Computed values

Formula; Symmetry; Theory; Result
Ti3Ni; Pm-3n; DFT-r2SCAN; B0 139 GPa
HfTl2F6; P-3m1, No. 164; DFT-r2SCAN; "mh* (ab plane) 1.9 m₀; mh* (∥ c) 2.5 m₀"
Co2Y7Se2; Imm2, No. 44; DFT-r2SCAN; net magnetization 0.00 μB per atom
InPd2Sr6; Immm, No. 71; DFT-r2SCAN; N(EF) 0.67 per eV per atom
BePtSi; Pnma, No. 62; DFT-r2SCAN; "free-carrier plasma frequency 2.63 eV; root mean square (RMS) electron velocity on the Fermi surface 4.61 ×10⁵ m/s; resistivity–mean free path product (ρλ) 35.0 ×10⁻¹⁶ Ω m²; smallest principal plasma frequency 2.06 eV; maximum plasma frequency 3.34 eV; ρλ product along the best axis 22.6 ×10⁻¹⁶ Ω m²"
SnPdSr; P-62m, No. 189; DFT-r2SCAN; "⟨V_Bader⟩(Sr) 18.7 Å3; ⟨V_Bader⟩(Pd) 26.6 Å3; ⟨V_Bader⟩(Sn) 28.2 Å3"
KCs2Te3; Cmcm, No. 63; r2SCAN+rVV10; "⟨V_Bader⟩(Cs) 43.0 Å3; ⟨V_Bader⟩(K) 24.5 Å3; ⟨V_Bader⟩(Te) 53.4 Å3"
PdBiSe; P2_13, No. 198; DFT-r2SCAN; "wavelength at the reflectance minimum 490 nm; reflectance R(λ_dip) 47 %"